DFT results

Task: estimate the DFT-r2SCAN result for SnMo₅Ta₆ (#71).
Answer: calculated band gap including spin-orbit coupling 0.00 eV